Simulation summary

the cubic AgBr(100)/orthorhombic Te$_{2}$SO$_{7}$(010) heterojunction was studied in r²SCAN+rVV10 with HSE06 band edges, where its valence offset (film less substrate) equals 3.47 eV and its conduction offset (film less substrate) equals 0.584 eV.
Within r²SCAN+rVV10 with HSE06 band edges, the B1 NaI(100)/monoclinic Ag$_{2}$SiS$_{3}$(001) heterojunction is found to have a valence offset (film less substrate) of -0.747 eV and a conduction offset (film less substrate) of 1.21 eV.
Within r²SCAN+rVV10 with HSE06 band edges, the cubic MgAl$_{2}$O$_{4}$(100)/cubic CoCr$_{2}$O$_{4}$(100) heterojunction is found to have a valence offset (film less substrate) of -1.84 eV and a conduction offset (film less substrate) of 1.57 eV.
Within r²SCAN+rVV10 with HSE06 band edges, the cubic BN(110)/hexagonal GaS(0001) heterojunction is found to have a valence offset (film less substrate) of -1.84 eV and a conduction offset (film less substrate) of 1.67 eV.
the B1 KI(100)/orthorhombic GeAsSe(001) heterojunction was studied in r²SCAN+rVV10 with HSE06 band edges, where its valence offset (film less substrate) equals -0.0659 eV and its conduction offset (film less substrate) equals 2.37 eV.
the α-BiTaO$_{4}$(010)/orthorhombic LaFeO$_{3}$(110) heterojunction was studied in r²SCAN+rVV10 with HSE06 band edges, where its valence offset (film less substrate) equals -0.103 eV and its conduction offset (film less substrate) equals 0.452 eV.
the cubic AlSb(110)/orthorhombic SrGd$_{2}$O$_{4}$(001) heterojunction was studied in r²SCAN+rVV10 with HSE06 band edges (remark: 4f levels left out), where its valence offset (film less substrate) equals 2.63 eV and its conduction offset (film less substrate) equals -0.901 eV.
Within r²SCAN+rVV10 with HSE06 band edges, the tetragonal MgF$_{2}$(110)/CaFe2O4-type SrY$_{2}$O$_{4}$(100) heterojunction is found to have a valence offset (film less substrate) of -5.11 eV and a conduction offset (film less substrate) of -0.783 eV.
Within r²SCAN+rVV10 with HSE06 band edges, R-3m Tl2O(0001) on P-3m1 BaMg2As2(0001) is found to have a valence offset (film less substrate) of -0.766 eV and a conduction offset (film less substrate) of -1.38 eV.
Within r²SCAN+rVV10 with HSE06 band edges, the rock-salt LiF(100)/tetragonal GeO$_{2}$(100) heterojunction, coincidence cell 2 is found to have a valence offset (film less substrate) of -0.837 eV and a conduction offset (film less substrate) of 7.26 eV.
the monoclinic HfO$_{2}$(10$\bar{1}$)/SiO$_{2}$(100) [P4$_{1}$2$_{1}$2] heterojunction was studied in r²SCAN+rVV10 with HSE06 band edges, where its valence offset (film less substrate) equals 0.198 eV and its conduction offset (film less substrate) equals -1.69 eV.
Within r²SCAN+rVV10 with HSE06 band edges, the cubic LiBr(100)/chalcopyrite CaGeN$_{2}$(001) heterojunction is found to have a valence offset (film less substrate) of -1.28 eV and a conduction offset (film less substrate) of 0.845 eV.
the cubic SrO(100)/cubic C(100) heterojunction was studied in r²SCAN+rVV10 with HSE06 band edges, where its valence offset (film less substrate) equals 0.638 eV and its conduction offset (film less substrate) equals 0.107 eV.
Pnma GeSe(100) on P3221 SiO2(01-11) was studied in r²SCAN+rVV10 with HSE06 band edges, where its valence offset (film less substrate) equals 3.84 eV and its conduction offset (film less substrate) equals -2.70 eV.
Within r²SCAN+rVV10 with HSE06 band edges, the tetragonal AgAlS$_{2}$(101)/tetragonal Ba$_{2}$ZnN$_{2}$(001) heterojunction is found to have a valence offset (film less substrate) of -2.38 eV and a conduction offset (film less substrate) of -0.372 eV.
Within r²SCAN+rVV10 with HSE06 band edges, the marcasite-type OsSb$_{2}$(010)/monazite-type LaVO$_{4}$(001) heterojunction is found to have a valence offset (film less substrate) of 3.08 eV and a conduction offset (film less substrate) of -1.15 eV.
Within r²SCAN+rVV10 with HSE06 band edges, the cubic LiI(100)/tetragonal MgSiAs$_{2}$(001) heterojunction, coincidence cell 2 is found to have a valence offset (film less substrate) of -1.73 eV and a conduction offset (film less substrate) of 1.47 eV.
Within r²SCAN+rVV10 with HSE06 band edges, Pnma MoO3(100) on C2/c Ta2O5(110) is found to have a valence offset (film less substrate) of -2.15 eV and a conduction offset (film less substrate) of -3.63 eV.
Within r²SCAN+rVV10 with HSE06 band edges, the trigonal MgBr$_{2}$(0001)/monoclinic As$_{2}$S$_{3}$(010) heterojunction is found to have a valence offset (film less substrate) of -1.59 eV and a conduction offset (film less substrate) of 1.17 eV.
the cubic SrTiO$_{3}$(110)/double perovskite Ca$_{3}$WO$_{6}$(010) heterojunction was studied in r²SCAN+rVV10 with HSE06 band edges, where its valence offset (film less substrate) equals 0.567 eV and its conduction offset (film less substrate) equals -0.717 eV.
the cubic LaAlO$_{3}$(110)/β-Ba$_{2}$TiO$_{4}$(10$\bar{1}$) heterojunction was studied in r²SCAN+rVV10 with HSE06 band edges, where its valence offset (film less substrate) equals 0.708 eV and its conduction offset (film less substrate) equals -0.188 eV.
the cubic KMgF$_{3}$(100)/tetragonal BaMoO$_{4}$(001) heterojunction was studied in r²SCAN+rVV10 with HSE06 band edges, where its valence offset (film less substrate) equals -0.852 eV and its conduction offset (film less substrate) equals 3.42 eV.
Within r²SCAN+rVV10 with HSE06 band edges, I41/a CaWO4(112) on P63mc CdSe(10-10), fit 2 is found to have a valence offset (film less substrate) of -2.85 eV and a conduction offset (film less substrate) of 1.27 eV.
the hexagonal AlN(11$\bar{2}$0)/foordite SnNb$_{2}$O$_{6}$(100) heterojunction was studied in r²SCAN+rVV10 with HSE06 band edges, where its valence offset (film less substrate) equals -0.0705 eV and its conduction offset (film less substrate) equals 3.09 eV.
Within r²SCAN+rVV10 with HSE06 band edges, Pnma LaInO3(100) on P-4m2 AlInP2(112) [zincblende (110)] is found to have a valence offset (film less substrate) of -2.24 eV and a conduction offset (film less substrate) of -0.0744 eV.
Within r²SCAN+rVV10 with HSE06 band edges, the tetragonal MgF$_{2}$(110)/cubic Si(110) heterojunction is found to have a valence offset (film less substrate) of -6.03 eV and a conduction offset (film less substrate) of 2.49 eV.
Within r²SCAN+rVV10 with HSE06 band edges, Cmm2 V2MoO8(010) on R-3c Al2O3(0001) is found to have a valence offset (film less substrate) of -0.739 eV and a conduction offset (film less substrate) of -6.99 eV.
Within r²SCAN+rVV10 with HSE06 band edges, the cubic NaCl(100)/orthorhombic Bi$_{2}$GeO$_{5}$(110) heterojunction, coincidence cell 2 is found to have a valence offset (film less substrate) of -0.875 eV and a conduction offset (film less substrate) of 2.28 eV.
the cubic BaF$_{2}$(111)/orthorhombic Ag$_{2}$O$_{3}$(010) heterojunction, coincidence cell 2 was studied in r²SCAN+rVV10 with HSE06 band edges, where its valence offset (film less substrate) equals -2.49 eV and its conduction offset (film less substrate) equals 4.64 eV.
the tetragonal CdZnTe$_{2}$(100) [zincblende (110)]/rhombohedral RbLaO$_{2}$(10$\bar{1}$4) heterojunction was studied in r²SCAN+rVV10 with HSE06 band edges, where its valence offset (film less substrate) equals 0.751 eV and its conduction offset (film less substrate) equals -2.47 eV.
Within r²SCAN+rVV10 with HSE06 band edges, P42/mnm GeO2(110) on Fm-3m ZrO2(110) is found to have a valence offset (film less substrate) of 0.191 eV and a conduction offset (film less substrate) of -1.05 eV.
Within r²SCAN+rVV10 with HSE06 band edges, the cubic Sc$_{2}$O$_{3}$(100)/orthorhombic GeAsSe(001) heterojunction is found to have a valence offset (film less substrate) of -1.20 eV and a conduction offset (film less substrate) of 2.21 eV.